Simulation summary

[r2SCAN meta-GGA] monoclinic HfO2 (space group P21/c), W on Hf's site next to interstitial H, net spin 2 μB at charge -1 and 1 μB at charge -2, in a metastable form at charge -1 (remark: from an extrapolated curve; such barriers missed their lab check, and real ones can be far lower): Marcus capture barrier (electron capture at charge -1) = 0.15 eV
[LAK on r2SCAN geometries] amorphous In-Ga-O with In:Ga = 1:5, Ga atom (neighbours O at 1.85, 1.89, 2.00 and 2.04 Å; H at 1.60 Å; nearest metal Ga at 2.92 Å; 1.6 Å from the defect) at an O vacancy with one H 4.1 Å away (charge +1; as H on metal; the missing O was bonded to 3 Ga; the metals nearest to the vacant site are Ga at 2.2 Å, Ga at 2.6 Å, Ga at 2.9 Å, Ga at 3.1 Å and Ga at 3.1 Å) (remark: such values missed their lab check; a learned potential made the glass): quadrupole coupling C_Q of ⁷¹Ga = -16.9 MHz, field-gradient asymmetry η = 0.71